Computed values

Q: What does LAK on r2SCAN geometries give for an O atom (bonded to 2 Ga and 1 Zn; 3.46 Å from the defect) at an O vacancy (charge 0; the missing O was bonded to 2 In, 1 Ga and 1 Zn; nearest metals Ga at 1.6 Å, Zn at 1.7 Å, In at 2.5 Å, In at 3.2 Å and Ga at 3.8 Å) in amorphous InGaZnO4 of low density (5.24 g/cm³) (remark: such values missed their lab check; a learned potential made the glass)?
A: The ¹⁷O C_Q is 4.47 MHz.

Task: estimate the LDA result for oxygen-deficient Al-doped rutile TiO2 (2 Ti-site Al and 1 O vacancy in 16 f.u.) (lowest arrangement found, (101) film strained 50% of the way to the lattice of RuO2, space group P1, the ideal rutile cell's axes, single domain at 0 K and fixed strain) (remark: the same calculation in r2SCAN+rVV10 missed its lab check; the rutile cell can't hold a distortion that may lower it; for one orientation of the dopants; the cell is polar, so this may be a frozen ferroelectric's response; undoped rutile TiO2 comes out much too soft).
Answer: mean static relative permittivity 162, out-of-plane static dielectric constant 269, a-axis static dielectric constant 76.8, ε_b(0) 70.9 and total (ionic + electronic) dielectric constant in the c direction 338

Task: estimate the r2SCAN+rVV10//rev-vdW-DF2 result for the reaction 3 Ir(CH2CHCH2)3(g) + 5 SiH4(g) → Ir3Si5(s) + 9 CH3CHCH2(g) + 11/2 H2(g) (remark: this method missed its lab check, putting depositions too far uphill).
Answer: electronic energy of reaction -13.12 eV, reaction Gibbs energy at 200 °C with all gaseous species at partial pressures of 1 bar -17.67 eV, reaction Gibbs energy at 300 °C with all gaseous species at partial pressures of 1 bar -18.69 eV and reaction Gibbs energy at 400 °C with all gaseous species at partial pressures of 1 bar -19.70 eV

Q: What does r2SCAN give for an O atom (bonded to 1 In, 1 Ga and 1 Zn; 3.82 Å from the defect) at interstitial H (charge -1; as a hydroxyl; nearest metals In at 2.6 Å, Zn at 2.6 Å, In at 2.6 Å, In at 2.6 Å and Zn at 2.7 Å) in amorphous oxide with a metal composition of In:Ga:Zn = 2:1:1 (remark: not checked against measurements; a learned potential made the glass; it may ionize in a larger cell; metals trap two of the electrons, and in HSE06 such forms are almost never as stable as charge +1; without the cell's charged background, about 0.2 eV higher per unit of positive charge; with the core hole its sign may differ)?
A: The ΔE_B(O 1s, initial state) with respect to the pristine-film O average is -0.45 eV and the ΔE_B(O 1s, initial state) with respect to the same site in the defect-free cell is -0.06 eV.

Task: estimate the r2SCAN ΔSCF on r2SCAN+rVV10 geometries result for a surface W atom (bonded to 10 W, and to F of the adsorbate; 0.3 Å above the adsorbate-free surface's top heavy atom) beside reacted hexafluorobutadiene (split into 3 × F (on W) and C4F3 (on W)) on clean (110) surface of tungsten (coverage 0.88 × 10¹⁴ cm⁻²) (remark: its lab check passed, but had no case like this; other products may be lower).
Answer: tungsten 4f7/2 electron binding energy below the Fermi level after calibration against a single experimental peak 31.84 eV, W 4f7/2 core-level shift with respect to the substrate line 0.45 eV, initial-state component of the W 4f7/2 binding energy shift with respect to the substrate line 0.56 eV and final-state contribution to the W 4f7/2 core-level shift relative to the substrate peak -0.11 eV

Q: What does r2SCAN give for the Σ3 (111)[1-10] symmetric tilt grain boundary in bcc Fe (remark: this method missed its lab check; r2SCAN probably overstates its magnetism; a lower structure may exist)?
A: The σ_GB (grain boundary energy) is 1.385 J/m^2 and the ΔV/A is 0.30 Å.

Task: estimate the LDA result for TiO2 (rutile phase, 8-f.u. supercell, 1 Ti replaced with Ge) (epitaxial (110) film fully strained on a SnO2 substrate, P1 phase, parent rutile axes a ≤ b) (remark: not checked against measurements; for one orientation of the dopants).
Answer: unit-cell edge length a 4.533 Å, unit-cell dimension b 4.536 Å, c-axis length 3.192 Å, volume per f.u. 32.70 Å3 and largest departure of a unit-cell angle from 90° 4.8 degrees

Task: estimate the HSE06 result for hydrogen interstitial near the heterointerface of an amorphous ZrO2 film on amorphous SiO2 (within amorphous ZrO2, 4.6 Å off interface 1, attached to 1 O in charge state q = +1, to 3 Zr in charge state q = -1) (remark: one site in one model; the H stays a proton, with its electrons on the stack's own atoms; this method missed its lab check).
Answer: isotropic HFCC (91Zr) of the atom with the largest spin population, charge state 0 49.1 MHz

Task: estimate the PBEsol result for diffusion of the Au(Ni)-Vac(Ni) complex in MnP-type nickel monosilicide (space group Pnma, No. 62) (path: the lowest for long-range travel along one line) (remark: not checked against measurements).
Answer: diffusion energy barrier 2.52 eV

Task: estimate the r2SCAN+rVV10 result for the band of the bend of OH bonded to two Hf (mixed with the skeletal bend at OH bonded to two Hf; symmetric Hf-O stretch of OH bonded to two Hf; the 5th highest in wavenumber of 5 such; 2 modes per cell) at the reacting site before the step O-H* + O-HfCl3* → (O)2HfCl2* + HCl (earlier: HfCl4 binds at O-H and loses Cl as HCl) on hydroxylated (-111)-oriented monoclinic HfO2 surface with 2.3 × 10¹⁴ terminal and 2.3 × 10¹⁴ bridging OH per cm² (cell covering 1.3 square nanometres) (remark: less sure, as it couples to atoms that were held).
Answer: weight of the assigned motion in the band 41 %

Q: What does harmonic transition-state theory on RPBE//rev-vdW-DF2 give for the reaction (Cp)* + O* → cyclo[CCHCHCHCH]* + OH* on Ru(10-15)?
A: The log10 of the forward rate constant in site⁻¹ s⁻¹ at 200 °C and unit coverages is -5.0, the log10 of the forward rate constant in site⁻¹ s⁻¹ at 300 °C and unit coverages is -1.8, the log10 of the forward rate constant in site⁻¹ s⁻¹ at 400 °C and unit coverages is 0.5 and the 300 °C reverse rate constant per site at unit coverages, log10(k/s⁻¹) is 0.4.

Task: estimate the HSE06 result for N at an interstitial site in monoclinic gallia (charge 0, spin 1/2, about C1 symmetry, nucleus: O with 3 Ga at 1.83 to 1.95 Å, 2.74 Å from the atom with the most spin).
Answer: p contribution to the site's PAW-sphere spin magnetisation 0.009 electrons

Task: estimate the HSE06 + Boltzmann transport with a constant mean free path result for CaRh2B2 (space group Fddd, No. 70) (r2SCAN-relaxed structure, a < b < c) (remark: not checked against measurements).
Answer: [ρ(B) − ρ(0)]/ρ(0) (orbital, B ⊥ J, mean of three axes, Bλ = 100 T nm) 2.2 %, [ρ(B) − ρ(0)]/ρ(0) (orbital, B ⊥ J, mean of three axes, Bλ = 1000 T nm) 76 %, longitudinal orbital MR (three-axis average, field × mean free path = 100 T nm) 0.65 % and longitudinal orbital MR (three-axis average, field × mean free path = 1000 T nm) 15 %

Task: estimate the RPBE//rev-vdW-DF2 result for the reaction 4 RuCp2(g) + 26 Al(CH3)2Cl(g) → Ru4Al13(s) + 13 Al(CH3)Cl2(g) + 20 C2H2(g) + 39 CH3(g) (remark: this method missed its lab check, putting depositions too far uphill).
Answer: electronic energy of reaction 97.65 eV, reaction Gibbs energy at 200 °C with all gaseous species at partial pressures of 1 bar 63.67 eV, reaction Gibbs energy at 300 °C with all gaseous species at partial pressures of 1 bar 57.64 eV and reaction Gibbs energy at 400 °C with all gaseous species at partial pressures of 1 bar 51.62 eV

Q: What does r2SCAN+rVV10 give for a C atom (bonded to 3 H and Al; one of 2 alike) of intact adsorbed AlMe2(OiPr) on Ir(111) slab with a p(2×2) array of O adatoms in threefold fcc positions (¼ monolayer) (coverage 0.98 × 10¹⁴ cm⁻²) (remark: at best metastable, as a reacted form is lower)?
A: The shortest C–H bond length is 1.09 Å, the longest C-H bond distance is 1.10 Å, the r(C-Al) is 1.96 Å and the height relative to the topmost heavy atom of the surface before adsorption is 2.5 Å.

Q: What does HSE06 give for substrate-free 1L h-BN with one adsorbed H atom (remark: not checked against measurements)?
A: The defect formation energy in the neutral charge state, with the chemical potential set by H2 gas is 2.26 eV.

Q: What does PBEsol give for Ni (space group Fm-3m) (in tension along [110], other stresses relaxed)?
A: The interatomic distance for the most elongated Ni–Ni neighbor pair under 0% tensile strain is 2.450 Å, the interatomic distance for the most elongated Ni–Ni neighbor pair under 1% tensile strain is 2.475 Å, the interatomic distance for the most elongated Ni–Ni neighbor pair under 2.5% tensile strain is 2.512 Å, the interatomic distance for the most elongated Ni–Ni neighbor pair under 5% tensile strain is 2.573 Å, the interatomic distance for the most elongated Ni–Ni neighbor pair under 6.2% tensile strain is 2.603 Å and the interatomic distance for the most elongated Ni–Ni neighbor pair under 7.5% tensile strain is 2.634 Å.

Q: What does r2SCAN+rVV10//PBE0-D3(BJ) give for the gas-phase reaction WOBr → WBr + O (remark: not checked against measurements)?
A: The Δ_rH(298 K) is 732.1 kJ/mol.

Task: estimate the r2SCAN result for an O atom (bonded to 3 Ga; 3.37 Å from the defect) at an O vacancy (charge +2; the missing O was bonded to 3 Ga; nearest metals Ga at 2.0 Å, Ga at 2.1 Å, Ga at 2.5 Å, In at 3.0 Å and Ga at 3.3 Å) in a-InGaO (In:Ga = 1:5) (remark: such values missed their lab check; a learned potential made the glass).
Answer: ¹⁷O C_Q 4.63 MHz and η (EFG) 0.69

Q: What does ωB97M-V without VV10//ωB97X-D3(BJ) give for gaseous NO (name: nitric oxide) (remark: not checked against measurements)?
A: The isotropic static electronic polarizability is 1.73 Å3.

Task: estimate the HSE06 result for interstitial Cr in Ge4Se3S (space group P-1) (an ordered alloy, with the pure elements as reservoirs) (remark: a lower state may be missing; a hybrid suits this metal reservoir poorly; not checked against measurements).
Answer: formation energy for E_F in the middle of the band gap 0.85 eV, lowest-formation-energy charge state at midgap 1 e, ΔE_f(q = +2) with the Fermi energy at the VBM -0.56 eV, ΔE_f(q = +1) with the Fermi energy at the VBM 0.11 eV and ΔE_f(q = 0) with the Fermi energy at the VBM 1.08 eV

Q: What does PBE0-D3(BJ)//ωB97X-D3(BJ) give for the gas-phase dissociative electron attachment e⁻ + WF → W⁻ + F (remark: not checked against measurements)?
A: The E_th (thermochemical, 0 K) is 4.49 eV.

Task: estimate the HSE06 result for a vacancy–Ti defect pair (Vac(C)–Ti(Si)) in 4H-carborundum (4H polytype, charge +1, spin 1/2, on the hexagonal site of C and the quasi-cubic site of Si, about Cs symmetry, nucleus: C with 4 Si at 1.87 to 1.93 Å, 2.87 Å from the atom with the most spin).
Answer: carbon-13 contact hyperfine coupling 37.3 MHz, b(¹³C) (where A∥ = a + 2b) 6.37 MHz, net spin within the atom's Voronoi cell 0.065 electrons, s-orbital spin population in the atom's PAW sphere 0.006 electrons and p contribution to the site's PAW-sphere spin magnetisation 0.033 electrons

Q: What does transition-state theory on CCSD(T)//PBE0-D3(BJ) give for the gas-phase reaction ZnH(OMe) → ZnH2 + HCHO (remark: not checked against measurements)?
A: The log10 of the high-pressure-limit rate constant in s⁻¹ at 200 °C is -4.3, the log10 of the high-pressure-limit rate constant in s⁻¹ at 300 °C is -1.2 and the log10 of the high-pressure-limit rate constant in s⁻¹ at 400 °C is 1.0.

Q: What does transition-state theory on HSE06-D3(BJ)//r2SCAN+rVV10 with a ωB97M-V cluster correction give for the reaction N-H* + ZrCl4 → N-ZrCl3* + HCl (first ligand exchange) on α-cristobalite SiO2(101) with NH2 at an areal density of 4.9 × 10¹⁴ cm⁻² (calculated in a cell of 1.63 square nanometers) (remark: r2SCAN+rVV10 missed its lab check on barriers; the products lie above the transition state; the surface is metastable, as it has a lower form)?
A: The log10 surface reaction rate constant (s⁻¹, from the adsorbed state, 100 °C) is -3.1, the log10 surface reaction rate constant (s⁻¹, from the adsorbed state, 200 °C) is 0.1, the log10 surface reaction rate constant (s⁻¹, from the adsorbed state, 300 °C) is 2.2 and the log10 surface reaction rate constant (s⁻¹, from the adsorbed state, 400 °C) is 3.7.

Task: estimate the B2GP-PLYP-D3(BJ)//ωB97X-D3(BJ) result for the gas-phase dissociative ionization e⁻ + NiCl2(NCMe) → NiCl(NCMe) + Cl⁺ + 2 e⁻ (NCMe: acetonitrile) (remark: not checked against measurements; the double hybrid and the other functionals disagree).
Answer: E_th (thermochemical, 0 K) 15.28 eV

Task: estimate the r2SCAN+rVV10 result for an O atom (bonded to C and Hf) of gaseous methoxo(methyl)bis(methylcyclopentadienyl)hafnium (Hf(MeCp)2Me(OMe)) (isolated-molecule calculation).
Answer: r(O-C) 1.39 Å and r(O-Hf) 1.93 Å

Q: What does HSE06-D3(BJ)//r2SCAN+rVV10 give for the etch step (*N)2SiF2 + COF2(g) → (*N)SiF3 + *N(COF) (COF2 breaking the Si-N back bond; once the site has reacted with 1 HF) on amorphous Si3N4 surface with 4.3 F/nm² and 4.3 NH/nm² (Si site, starting coordination 2 F (1.58, 1.58 Å) + 2 N (1.72, 1.74 Å), rupture of the 1.72 Å bond, lateral cell area 1.16 nm²) (remark: r2SCAN+rVV10 missed its lab check on barriers; its edge-sharing tetrahedra may be unusually reactive; one patch of a glass that a learned potential made; one site of one small amorphous model; the surface is metastable, as it has a lower form)?
A: The activation energy E_a with respect to the adsorbed reactant state is 1.12 eV, the transition state energy E_TS referenced to the free reactants is 0.72 eV, the backward barrier is 1.82 eV and the overall forward barrier (maximum energy rise between any two states in reaction order) is 1.12 eV.

Q: What does harmonic transition-state theory on r2SCAN+rVV10//rev-vdW-DF2 give for the CH3N(CH)CH2* fragmentation step giving CH3NCH* + CH2* on an Cu(111) slab (remark: the same calculation in rev-vdW-DF2 missed its lab check on barriers)?
A: The log10 k_f(200 °C) in s⁻¹ is 0.8, the log10 k_f(300 °C) in s⁻¹ is 3.0, the log10 k_f(400 °C) in s⁻¹ is 4.5 and the 300 °C reverse rate constant per site at unit coverages, log10(k/s⁻¹) is 3.7.

Task: estimate the RPBE//rev-vdW-DF2 result for Al(CH3CH(CH2)CH3) adsorbed on Al-terminated RuAl(100) (remark: the same calculation in rev-vdW-DF2 missed its lab check).
Answer: reaction energy of formation from solid aluminum, gaseous CH4 and gaseous H2 3.97 eV

Q: What does HSE06 on r2SCAN+rVV10 geometries give for a free-standing (100) slab of antipolar orthorhombic (Pbca) ZrO2 with 2 cation layers (hkl relative to a 10.1 Å × 5.3 Å × 5.1 Å cell, unpassivated) (remark: not checked against measurements; the k-mesh can miss a band edge)?
A: The mean IE of the two faces is 8.21 eV, the electron affinity χ (two-surface average) is 3.00 eV and the computed E_g (counting any surface states) is 5.21 eV.

Task: estimate the transition-state theory on rev-vdW-DF2//r2SCAN+rVV10 result for TiCl4 adsorbed on a full inhibitor layer of acetylacetone (enol) (bound by Hacac → C5H7O2* + ½ H2; 3.4 per nm²) on bare TiN(100) slab (A = 1.78 nm², P = 10 Pa) (remark: not checked against measurements; the adsorbed precursor is ionized, so this holds only at about one per cell; with estimated vibrations).
Answer: log10 θ_eq of the intact molecule at 250 °C, neglecting reactions -5.5